Simulation summary

Fe on Ga's site in GaAl7N8 [Cm] (an ordered alloy) was studied in DFT (r2SCAN), where its shortest Fe–N bond length, q = -1 equals 2.02 angstrom and its off-center displacement of Fe (charge state -1) equals 0.00 angstrom.

Within DD-RSH-CAM, the point defect Fe_i in β-Si3N4 (remark: this charge state isn't settled) is found to have a shortest Fe–N bond length, q = +2 of 2.38 angstrom, a shortest Fe–N bond length, q = +1 of 2.44 angstrom, a shortest Fe–N bond length, q = 0 of 2.55 angstrom, a shortest Fe–N bond length, q = -1 of 2.64 angstrom and a shortest Fe–N bond length, q = -3 of 2.14 angstrom.

The point defect Fe_B in hexagonal BN was studied in DD-RSH-CAM, where its shortest Fe–N bond length, q = -2 equals 1.94 angstrom and its off-center displacement of Fe (charge state -2) equals 1.13 angstrom.

Within hybrid DFT (HSE06), the point defect Fe_Al in YAl3N4 [Cm] (alloy with ordered site occupancy, 2a crystallographic site with 4 adjacent nitrogen atoms, 1.96 Å away on average) is found to have a shortest Fe–N bond length, q = +2 of 1.92 angstrom, an off-center displacement of Fe (charge state +2) of 0.15 angstrom, a shortest Fe–N bond length, q = +1 of 1.88 angstrom, an off-center displacement of Fe (charge state +1) of 0.02 angstrom, a shortest Fe–N bond length, q = 0 of 1.98 angstrom and an off-center displacement of Fe (charge state 0) of 0.02 angstrom.

Within DFT (r2SCAN), the point defect Fe_i in sinoite (Si2ON2) is found to have a shortest Fe–N bond length, q = -1 of 1.99 angstrom, a shortest Fe–N bond length, q = -2 of 1.99 angstrom and a shortest Fe–N bond length, q = -3 of 2.02 angstrom.